First-principles data

Crystal & Symmetry & expt. & Functional & Remark & Result \\
\hline
pyrochlore lanthanum dititanate & - & La2Ti2O7 (monoclinic perovskite, P21): band gap 3.8 eV & r2SCAN+U & - & calculated smallest direct gap 3.42 eV \\
Y2Te3 & R-3m & - & HSE & - & calculated smallest direct gap 2.28 eV; calculated E_gap with SO coupling 1.27 eV \\
rhombohedral CsPmTe2 & R-3m, rhombohedral & - & HSE & 4f levels left out & calculated smallest direct gap 2.67 eV; calculated E_gap with SO coupling 1.59 eV \\
wurtzite zinc monosulfide & P6_3mc, hexagonal & band gap 3.91 eV (2H, 2 K, gap at Gamma), density 4.09 g/cm³ (wurtzite 2H, X-ray density) & HSE & - & calculated smallest direct gap 3.35 eV; volumetric mass density 4.05 g/cm³; E_compound − E_competing phases -121 meV/atom \\